Relaxed structures from a DFT study of interstitial H near the interface of Al2O3 on Ge(001)

They can include metastable forms and reference structures, such as a clean host or a free molecule. Learned potentials proposed many of the starting structures, and made any amorphous part.

A periodic cell (Al52Ge96H5O90, charge -1), relaxed in r2SCAN:
243
Lattice="11.3521 0 0 0 11.3521 0 0.9681 0.4424 29.8057" pbc="T T T"
O 8.534 8.758 0.061
Ge 4.42 4.235 0.448
Ge 5.046 10.599 0.391
Ge 2.101 1.985 0.482
Ge 7.486 1.436 0.663
Ge 10.602 4.892 0.718
Ge 1.083 6.55 0.797
Ge 7.473 7.457 0.825
Ge 9.889 9.719 0.866
Ge 3.359 0.326 1.846
Ge 5.985 2.947 1.9
Ge 0.308 3.022 1.858
Ge 3.091 5.729 1.919
Ge 5.834 8.813 1.943
Ge 8.853 5.859 2.087
Ge 0.247 8.48 2.065
Ge 8.773 0.076 2.167
Ge 1.768 10.136 3.196
Ge 10.291 1.573 3.346
Ge 4.481 7.247 3.284
Ge 1.761 4.299 3.425
Ge 7.346 4.418 3.357
Ge 4.637 1.596 3.469
Ge 7.334 10.01 3.518
Ge 10.191 7.238 3.611
Ge 0.342 0.135 4.729
Ge 8.802 2.97 4.748
Ge 3.064 8.638 4.695
Ge 0.319 5.74 4.847
Ge 5.936 5.862 4.759
Ge 5.977 0.136 4.888
Ge 3.169 2.95 4.877
Ge 8.768 8.659 4.957
Ge 1.688 1.547 6.231
Ge 7.435 1.56 6.247
Ge 4.553 4.446 6.236
Ge 10.21 4.364 6.237
Ge 1.699 7.24 6.22
Ge 4.518 9.988 6.163
Ge 10.255 10.117 6.236
Ge 7.346 7.211 6.298
Ge 2.957 11.271 7.51
Ge 6.038 3.05 7.617
Ge 0.25 8.624 7.641
Ge 8.839 0.157 7.676
Ge 0.267 2.96 7.671
Ge 3.121 5.833 7.651
Ge 8.823 5.806 7.667
Ge 5.925 8.657 7.677
H 3.978 0.803 8.42
Ge 10.227 1.561 9.123
Ge 1.697 4.413 9.074
Ge 7.43 4.405 9.1
Ge 4.524 7.234 9.089
Ge 10.208 7.233 9.12
Ge 1.64 10.004 9.105
Ge 7.385 10.086 9.078
Ge 4.91 1.925 9.452
Ge 8.8 2.963 10.543
Ge 5.971 5.819 10.464
Ge 11.634 5.807 10.533
Ge 3.091 8.631 10.499
Ge 8.754 8.636 10.516
Ge 11.65 11.487 10.508
Ge 3.032 2.969 10.556
Ge 6.068 11.494 10.613
Ge 4.532 4.416 11.844
Ge 4.487 10.086 11.879
Ge 10.196 10.108 11.89
Ge 1.658 1.51 12.032
Ge 10.243 4.347 11.96
Ge 7.328 7.213 11.953
Ge 1.683 7.267 11.98
Ge 7.472 1.562 12.072
Ge 5.919 3.044 13.306
Ge 3.151 5.794 13.291
Ge 8.794 5.768 13.317
Ge 5.839 8.655 13.298
Ge 11.599 8.758 13.348
Ge 3.108 11.418 13.4
Ge 11.513 2.851 13.479
Ge 8.959 11.499 13.471
Ge 7.316 10.079 14.611
Ge 4.628 1.488 14.715
Ge 1.768 4.309 14.651
Ge 10.162 7.294 14.675
Ge 7.446 4.304 14.789
Ge 4.456 7.222 14.787
Ge 1.62 10.14 14.928
Ge 10.115 1.625 15.203
Ge 11.713 5.862 15.84
Ge 6.401 0.473 15.992
Ge 6.239 6.038 15.987
Ge 8.529 8.562 16.023
Ge 3.086 2.783 16.099
Ge 2.74 8.344 16.174
Ge 7.919 2.433 16.383
Ge 0.553 0.418 16.583
O 7.448 7.218 16.685
O 1.437 7.043 16.844
H 10.987 5.181 17.013
O 1.764 1.887 17.103
H 5.823 11.454 17.345
O 6.365 3.125 17.388
O 9.088 9.478 17.377
O 3.535 9.108 17.501
O 3.566 3.54 17.646
O 5.754 5.835 17.722
O 8.691 2.305 18.08
O 11.71 10.975 18.104
O 6.462 9.142 18.193
Al 5.235 4.21 18.393
Al 6.589 7.333 18.533
Al 1.834 3.126 18.571
Al 0.966 6.739 18.595
Al 4.769 9.163 18.686
O 1.665 5.07 18.823
Al 7.038 2.408 18.99
O 11.403 3.037 18.988
Al 8.335 9.358 18.983
O 5.756 1.287 19.246
O 1.256 8.294 19.23
O 10.729 6.186 19.34
O 8.122 7.563 19.393
Al 11.69 9.756 19.396
Al 9.856 2.204 19.539
O 5.051 7.666 19.576
O 6.608 3.957 19.734
O 4.355 4.759 19.83
O 10.048 9.149 19.837
O 4.45 10.385 19.926
Al 11.196 4.56 20.036
O 7.697 10.647 20.042
O 2.485 2.994 20.227
Al 6.014 11.286 20.215
Al 2.698 4.909 20.337
Al 9.769 7.421 20.325
O 8.089 1.877 20.365
O 10.25 0.684 20.559
O 9.764 3.722 20.689
O 1.351 10.686 20.704
Al 5.618 4.417 21.133
O 2.953 6.557 21.088
Al 3.09 10.467 21.086
O 1.05 4.955 21.294
Al 4.518 7.484 21.264
Al 8.53 11.656 21.354
Al 8.402 3.109 21.616
Al 11.61 0.434 21.653
O 5.646 6.115 21.703
O 11.16 7.376 21.718
O 8.769 6.962 21.817
Al 2.723 2.377 21.872
Al 1.389 6.611 21.921
O 3.448 0.642 22.018
O 3.507 8.98 22
O 6.268 11.513 21.993
O 4.571 3.284 22.062
O 6.245 8.506 22.108
O 0.963 1.887 22.324
O 7.262 4.207 22.346
Al 7.067 6.969 22.28
O 8.813 1.66 22.584
O 8.499 10.329 22.678
Al 4.909 0.595 23.06
Al 10.033 7.1 23.052
Al 6.76 9.86 23.11
O 11.264 10.886 23.158
O 2.578 3.243 23.493
O 1.715 6.713 23.584
Al 4.299 3.453 23.811
Al 3.849 9.062 23.754
O 5.109 10.37 23.865
Al 0.898 2.688 24.048
O 7.394 6.437 23.953
Al 9.755 10.246 23.976
Al 7.114 4.579 24.102
O 10.381 5.781 24.225
O 9.999 8.451 24.177
O 4.837 1.823 24.311
Al 8.865 1.828 24.295
O 10.294 2.889 24.431
O 4.443 7.592 24.366
O 5.308 4.767 24.52
O 7.376 2.758 24.584
O 2.585 10.015 24.63
Al 1.045 10.912 24.558
Al 12.13 5.923 24.717
O 7.145 9.117 24.835
O 9.026 11.562 25.005
O 1.319 1.231 25.054
O 0.874 4.238 25.17
Al 9.938 4.399 25.389
Al 4.914 6.343 25.424
Al 7.657 7.466 25.37
O 11.218 10.064 25.584
O 8.161 4.714 25.676
Al 10.726 8.256 25.94
Al 5.182 1.468 26.054
O 12.02 6.976 26.135
O 6.584 11.73 26.186
Al 7.309 3.244 26.34
Al 6.431 9.971 26.273
O 3.731 0.573 26.447
O 9.056 7.638 26.413
Al 3.249 10.143 26.356
O 6.35 6.883 26.46
O 2.771 3.095 26.629
O 3.776 5.882 26.695
Al 8.399 11.677 26.749
Al 2.136 1.439 26.766
O 5.657 2.982 26.816
O 8.517 2.147 26.923
Al 0.92 3.838 26.948
O 2.764 8.502 26.944
O 4.885 9.592 26.943
O 10.459 4.055 27.043
O 1.703 10.967 27.221
Al 2.15 6.831 27.258
O 7.925 9.957 27.326
Al 11.277 10.571 27.441
O 11.947 2.169 27.487
Al 3.48 4.348 27.579
O 9.995 11.743 27.582
O 10.729 8.903 27.656
Al 10.152 2.278 27.768
O 1.788 5.085 27.847
Al 8.998 8.668 27.954
Al 6.417 6.821 28.268
Al 3.891 8.608 28.418
O 6.294 5.182 28.855
O 8.014 7.46 28.894
H 5.564 10.54 28.85
O 2.639 1.369 28.951
O 2.551 7.331 28.956
O 5.254 7.774 29.049
Al 2.153 11.049 28.992
H 10.987 5.093 29.145
O 3.994 3.789 29.299
O 11.788 10.802 29.301
O 9.631 2.616 29.43
O 3.315 9.92 29.433
O 7.342 0.77 29.605

A periodic cell (Al52Ge96H5O90, charge -1), relaxed in r2SCAN:
243
Lattice="11.3521 0 0 0 11.3521 0 0.9681 0.4424 29.8057" pbc="T T T"
O 8.53 8.735 0.059
Ge 5.004 10.579 0.415
Ge 2.043 1.956 0.504
Ge 4.393 4.216 0.46
Ge 7.444 1.43 0.658
Ge 10.586 4.91 0.72
Ge 1.071 6.563 0.804
Ge 7.457 7.451 0.832
Ge 9.874 9.711 0.869
Ge 3.333 0.319 1.888
Ge 5.973 2.947 1.918
Ge 0.27 3.046 1.887
Ge 3.074 5.722 1.908
Ge 5.828 8.805 1.97
Ge 8.736 0.07 2.143
Ge 8.845 5.867 2.108
Ge 0.245 8.495 2.08
Ge 10.238 1.561 3.334
Ge 4.459 7.216 3.283
Ge 1.751 10.136 3.252
Ge 1.753 4.313 3.434
Ge 7.339 4.419 3.377
Ge 4.627 1.601 3.49
Ge 7.335 10.009 3.529
Ge 10.19 7.245 3.626
Ge 3.12 8.655 4.733
Ge 0.333 0.196 4.756
Ge 8.799 2.978 4.768
Ge 5.932 5.868 4.77
Ge 5.985 0.139 4.9
Ge 3.156 2.967 4.886
Ge 0.323 5.754 4.869
Ge 8.774 8.668 4.979
Ge 1.694 7.269 6.237
Ge 4.565 10.02 6.217
Ge 1.697 1.592 6.269
Ge 7.415 1.576 6.273
Ge 4.559 4.438 6.251
Ge 10.208 4.377 6.254
Ge 7.349 7.213 6.311
Ge 10.272 10.118 6.254
Ge 2.393 10.746 6.938
Ge 8.845 0.166 7.687
Ge 0.273 3 7.682
Ge 5.98 3.006 7.668
Ge 3.129 5.85 7.658
Ge 8.779 5.768 7.67
Ge 11.584 8.615 7.709
Ge 5.962 8.67 7.693
H 3.814 0.622 8.42
Ge 10.245 1.578 9.12
Ge 1.712 4.419 9.098
Ge 7.402 4.374 9.1
Ge 10.168 7.182 9.116
Ge 4.541 7.254 9.09
Ge 1.667 10.02 9.116
Ge 7.401 10.092 9.108
Ge 4.656 1.633 9.22
Ge 3.095 2.972 10.54
Ge 8.812 2.969 10.54
Ge 5.987 5.834 10.462
Ge 11.644 5.817 10.547
Ge 3.111 8.649 10.504
Ge 8.784 8.642 10.534
Ge 11.674 11.502 10.503
Ge 6.066 0.184 10.595
Ge 4.564 4.42 11.839
Ge 4.524 10.093 11.871
Ge 10.23 10.12 11.886
Ge 1.687 1.53 12.008
Ge 10.259 4.348 11.958
Ge 7.344 7.221 11.958
Ge 1.706 7.278 11.975
Ge 7.476 1.573 12.057
Ge 5.942 3.054 13.314
Ge 3.17 5.787 13.271
Ge 8.827 5.785 13.322
Ge 5.866 8.675 13.309
Ge 11.629 8.775 13.348
Ge 3.147 11.44 13.389
Ge 8.966 11.503 13.445
Ge 11.553 2.863 13.469
Ge 7.35 10.091 14.616
Ge 4.656 1.501 14.724
Ge 1.801 4.314 14.651
Ge 10.195 7.314 14.679
Ge 7.458 4.33 14.782
Ge 4.473 7.217 14.764
Ge 1.647 10.159 14.915
Ge 10.137 1.616 15.165
Ge 11.761 5.886 15.83
Ge 6.45 0.502 15.984
Ge 6.26 6.06 15.987
Ge 8.56 8.576 16.03
Ge 3.108 2.79 16.102
Ge 2.778 8.367 16.158
Ge 7.95 2.471 16.367
Ge 0.577 0.43 16.57
O 7.468 7.237 16.686
O 1.489 7.066 16.832
H 11.034 5.204 17.003
O 1.777 1.898 17.101
O 6.378 3.138 17.38
O 9.108 9.494 17.386
H 5.942 11.53 17.377
O 3.571 9.133 17.483
O 3.582 3.546 17.649
O 5.771 5.848 17.72
O 8.708 2.323 18.063
O 11.716 10.987 18.09
O 6.478 9.155 18.197
Al 5.249 4.221 18.391
Al 6.602 7.345 18.536
Al 1.846 3.136 18.569
Al 0.99 6.753 18.587
Al 4.785 9.176 18.689
O 1.684 5.082 18.814
Al 7.051 2.414 18.977
O 11.414 3.05 18.982
Al 8.348 9.368 18.988
O 5.773 1.287 19.236
O 1.27 8.313 19.212
O 10.748 6.2 19.331
O 8.137 7.573 19.392
Al 11.699 9.771 19.387
Al 9.868 2.213 19.533
O 5.06 7.675 19.574
O 6.616 3.957 19.731
O 4.367 4.766 19.828
O 10.062 9.159 19.84
O 4.459 10.393 19.929
Al 11.204 4.572 20.03
O 7.706 10.653 20.046
O 2.494 3.001 20.225
Al 6.023 11.294 20.22
O 8.108 1.883 20.349
Al 2.71 4.917 20.333
Al 9.784 7.429 20.325
O 10.263 0.689 20.553
O 9.772 3.732 20.683
O 1.36 10.693 20.697
Al 5.626 4.418 21.134
O 2.959 6.565 21.086
Al 3.097 10.47 21.087
O 1.06 4.959 21.286
Al 4.528 7.49 21.263
Al 8.545 11.659 21.351
Al 8.409 3.113 21.608
Al 11.618 0.435 21.652
O 5.653 6.117 21.698
O 11.167 7.374 21.719
O 8.776 6.961 21.811
Al 2.726 2.382 21.872
Al 1.397 6.61 21.923
O 3.45 0.646 22.017
O 3.512 8.983 21.999
O 6.269 11.519 21.996
O 4.574 3.288 22.063
O 6.249 8.506 22.106
O 0.967 1.89 22.323
O 7.265 4.208 22.338
Al 7.074 6.97 22.278
O 8.816 1.664 22.577
O 8.503 10.328 22.675
Al 4.909 0.593 23.064
Al 10.035 7.092 23.051
Al 6.763 9.86 23.112
O 11.269 10.883 23.154
O 2.578 3.244 23.495
O 1.718 6.7 23.587
Al 4.3 3.45 23.813
Al 3.849 9.058 23.757
O 7.398 6.433 23.948
O 5.109 10.367 23.862
Al 9.759 10.24 23.977
Al 0.899 2.684 24.051
Al 7.112 4.578 24.097
O 10.381 5.772 24.221
O 9.997 8.443 24.175
O 4.828 1.818 24.316
Al 8.861 1.825 24.292
O 10.291 2.884 24.429
O 4.44 7.585 24.369
O 5.307 4.765 24.52
O 7.368 2.755 24.571
O 2.583 10.01 24.63
Al 1.043 10.907 24.561
Al 12.129 5.913 24.719
O 7.14 9.109 24.835
O 9.019 11.556 24.997
O 1.316 1.226 25.055
O 0.874 4.229 25.177
Al 9.932 4.392 25.389
Al 4.901 6.334 25.431
Al 7.647 7.456 25.372
O 11.206 10.059 25.577
O 8.155 4.707 25.671
Al 10.716 8.245 25.939
Al 5.172 1.457 26.059
O 12.012 6.965 26.136
O 6.576 11.718 26.182
Al 7.299 3.235 26.33
Al 6.423 9.96 26.276
O 9.047 7.624 26.412
Al 3.241 10.133 26.359
O 3.72 0.564 26.455
O 6.34 6.871 26.461
O 2.76 3.083 26.649
O 3.764 5.864 26.703
Al 8.39 11.665 26.739
Al 2.124 1.428 26.774
O 5.652 2.971 26.814
O 8.511 2.137 26.899
O 2.757 8.489 26.939
O 4.876 9.582 26.94
Al 0.91 3.828 26.956
O 10.45 4.049 27.043
O 1.688 10.954 27.216
Al 2.139 6.82 27.263
O 7.918 9.945 27.325
Al 11.26 10.562 27.439
O 11.93 2.158 27.489
Al 3.466 4.334 27.604
O 10.717 8.893 27.649
O 9.979 11.733 27.581
Al 10.134 2.27 27.765
O 1.776 5.076 27.859
Al 8.987 8.65 27.958
Al 6.4 6.804 28.272
Al 3.879 8.594 28.417
O 6.238 5.162 28.846
O 7.999 7.441 28.899
H 5.537 10.515 28.873
O 2.608 1.345 28.964
O 2.536 7.326 28.956
O 5.243 7.767 29.049
Al 2.133 11.024 28.99
H 10.963 5.102 29.152
O 3.959 3.745 29.336
O 11.77 10.781 29.294
O 9.584 2.608 29.415
O 3.3 9.905 29.431
O 7.271 0.779 29.619

A periodic cell (Al52Ge96H5O90, charge +1), relaxed in r2SCAN:
243
Lattice="11.3521 0 0 0 11.3521 0 0.9681 0.4424 29.8057" pbc="T T T"
O 8.522 8.748 0.076
Ge 5.016 10.574 0.392
Ge 2.056 1.958 0.486
Ge 4.404 4.225 0.451
Ge 7.49 1.425 0.673
Ge 10.583 4.868 0.713
Ge 1.066 6.533 0.791
Ge 7.464 7.435 0.809
Ge 9.877 9.706 0.856
Ge 3.344 0.316 1.866
Ge 0.289 3.02 1.9
Ge 5.995 2.966 1.917
Ge 3.076 5.733 1.946
Ge 5.827 8.794 1.946
Ge 8.84 5.838 2.096
Ge 0.246 8.469 2.072
Ge 8.805 0.076 2.191
Ge 1.759 10.124 3.19
Ge 4.462 7.258 3.3
Ge 4.625 1.617 3.449
Ge 10.256 1.606 3.404
Ge 1.745 4.307 3.44
Ge 7.381 4.38 3.393
Ge 7.34 10.004 3.488
Ge 10.177 7.23 3.603
Ge 0.371 0.153 4.744
Ge 5.947 5.868 4.747
Ge 5.924 0.093 4.838
Ge 3.05 8.657 4.751
Ge 8.638 2.806 4.913
Ge 3.162 2.962 4.9
Ge 0.278 5.715 4.881
Ge 8.771 8.661 4.97
Ge 10.152 4.304 6.196
Ge 4.552 4.476 6.223
Ge 1.671 7.22 6.215
Ge 4.483 10.024 6.19
Ge 10.294 10.107 6.218
Ge 1.731 1.531 6.266
Ge 7.343 7.205 6.287
Ge 7.081 1.236 6.62
H 6.166 0.334 7.65
Ge 3.151 0.115 7.681
Ge 0.279 2.982 7.657
Ge 5.92 3.091 7.714
Ge 8.825 5.786 7.66
Ge 3.12 5.854 7.664
Ge 0.29 8.647 7.665
Ge 5.933 8.671 7.67
Ge 8.93 11.458 7.736
Ge 4.551 1.571 9.094
Ge 10.274 1.577 9.122
Ge 1.707 4.403 9.073
Ge 7.415 4.418 9.099
Ge 10.209 7.229 9.092
Ge 4.54 7.254 9.081
Ge 1.711 10.068 9.063
Ge 7.397 10.068 9.084
Ge 6.002 0.167 10.535
Ge 3.078 2.943 10.524
Ge 8.802 2.965 10.53
Ge 5.986 5.843 10.483
Ge 11.648 5.821 10.528
Ge 8.776 8.636 10.543
Ge 3.103 8.655 10.501
Ge 11.688 11.497 10.515
Ge 4.561 4.397 11.815
Ge 10.254 4.348 11.929
Ge 4.514 10.087 11.868
Ge 10.235 10.106 11.87
Ge 1.695 1.525 12.008
Ge 7.432 1.558 12.003
Ge 7.35 7.216 11.967
Ge 1.702 7.271 11.954
Ge 5.94 3.043 13.317
Ge 3.176 5.781 13.261
Ge 8.839 5.781 13.329
Ge 5.868 8.677 13.32
Ge 11.623 8.765 13.354
Ge 3.144 11.438 13.409
Ge 8.951 11.512 13.415
Ge 11.555 2.875 13.458
Ge 1.803 4.317 14.641
Ge 7.358 10.095 14.607
Ge 4.657 1.492 14.735
Ge 10.199 7.307 14.687
Ge 7.468 4.327 14.762
Ge 4.471 7.212 14.751
Ge 1.639 10.15 14.904
Ge 10.135 1.629 15.115
Ge 11.764 5.879 15.841
Ge 6.438 0.471 16.003
Ge 6.272 6.062 15.994
Ge 8.563 8.582 16.035
Ge 3.112 2.798 16.106
Ge 2.765 8.356 16.174
Ge 7.877 2.477 16.408
Ge 0.578 0.452 16.584
O 7.474 7.242 16.664
O 1.494 7.057 16.832
H 11.038 5.185 17.005
O 1.769 1.913 17.088
O 6.37 3.139 17.372
O 9.102 9.512 17.38
H 5.922 11.522 17.398
O 3.576 9.137 17.468
O 3.586 3.553 17.645
O 5.781 5.851 17.717
O 8.695 2.317 18.058
O 11.709 11.005 18.088
O 6.471 9.15 18.187
Al 5.239 4.232 18.403
Al 1.835 3.154 18.58
Al 0.993 6.757 18.604
Al 6.592 7.351 18.561
Al 4.78 9.179 18.691
O 1.69 5.087 18.808
Al 7.044 2.409 19
O 11.404 3.059 18.977
Al 8.35 9.371 18.991
O 5.775 1.27 19.208
O 1.272 8.333 19.183
O 10.749 6.205 19.33
O 8.139 7.575 19.386
Al 11.695 9.781 19.394
Al 9.864 2.215 19.544
O 5.052 7.678 19.575
O 6.595 3.956 19.72
O 4.359 4.78 19.83
O 10.06 9.162 19.833
O 4.451 10.398 19.924
Al 11.192 4.577 20.041
O 7.701 10.655 20.043
O 2.49 3.007 20.224
Al 6.017 11.291 20.222
Al 2.705 4.924 20.342
Al 9.784 7.433 20.331
O 8.102 1.889 20.357
O 10.256 0.69 20.549
O 9.765 3.733 20.686
O 1.353 10.699 20.695
Al 5.621 4.423 21.141
O 2.951 6.576 21.084
Al 3.091 10.477 21.089
O 1.056 4.966 21.284
Al 4.524 7.497 21.271
Al 8.536 11.657 21.357
Al 8.413 3.112 21.625
Al 11.61 0.44 21.655
O 5.653 6.123 21.694
O 11.166 7.379 21.716
O 8.774 6.967 21.812
Al 2.719 2.386 21.873
Al 1.395 6.616 21.931
O 3.446 0.651 22.016
O 3.508 8.99 21.997
O 6.266 11.528 21.992
O 4.565 3.293 22.059
O 6.242 8.511 22.103
O 0.958 1.896 22.32
O 7.257 4.204 22.338
Al 7.071 6.976 22.281
O 8.821 1.66 22.581
O 8.496 10.33 22.677
Al 4.906 0.602 23.064
Al 10.035 7.097 23.054
Al 6.758 9.862 23.114
O 11.262 10.883 23.153
O 2.571 3.249 23.493
O 1.717 6.707 23.593
Al 4.292 3.458 23.811
Al 3.847 9.064 23.753
O 7.395 6.434 23.948
O 5.107 10.375 23.865
Al 9.753 10.242 23.977
Al 0.893 2.688 24.051
Al 7.111 4.578 24.101
O 10.382 5.778 24.228
O 9.998 8.448 24.176
O 4.827 1.828 24.315
Al 8.863 1.827 24.295
O 10.289 2.889 24.436
O 4.441 7.594 24.366
O 5.305 4.769 24.518
O 7.37 2.756 24.581
O 2.581 10.007 24.633
Al 1.042 10.904 24.554
Al 12.129 5.916 24.723
O 7.138 9.116 24.835
O 1.313 1.224 25.049
O 9.019 11.56 25.004
O 0.873 4.232 25.182
Al 9.932 4.398 25.397
Al 4.905 6.34 25.422
Al 7.648 7.463 25.367
O 11.211 10.059 25.581
O 8.153 4.711 25.678
Al 10.724 8.246 25.938
Al 5.167 1.468 26.057
O 12.02 6.966 26.145
O 6.572 11.73 26.19
Al 7.297 3.241 26.338
Al 6.42 9.97 26.271
O 9.05 7.629 26.406
Al 3.243 10.132 26.356
O 3.721 0.563 26.451
O 6.34 6.884 26.46
O 2.769 3.079 26.638
O 3.777 5.87 26.702
Al 8.389 11.674 26.743
Al 2.123 1.427 26.752
O 5.64 2.986 26.823
O 8.502 2.144 26.933
Al 0.92 3.829 26.957
O 2.763 8.493 26.959
O 4.879 9.59 26.959
O 10.455 4.05 27.053
O 1.692 10.954 27.219
Al 2.154 6.816 27.261
O 7.912 9.954 27.328
Al 11.262 10.565 27.428
O 11.94 2.157 27.488
Al 3.493 4.326 27.58
O 9.982 11.738 27.584
O 10.714 8.899 27.657
Al 10.144 2.271 27.762
O 1.798 5.069 27.866
Al 8.983 8.657 27.933
Al 6.398 6.82 28.263
Al 3.892 8.608 28.426
H 5.551 10.549 28.835
O 6.248 5.18 28.851
O 8.006 7.448 28.886
O 2.619 1.347 28.96
O 2.557 7.316 28.967
Al 2.141 11.025 28.983
H 10.969 5.052 29.142
O 5.256 7.781 29.071
O 3.979 3.753 29.342
O 11.776 10.786 29.301
O 9.625 2.601 29.435
O 3.307 9.912 29.456
O 7.327 0.748 29.667
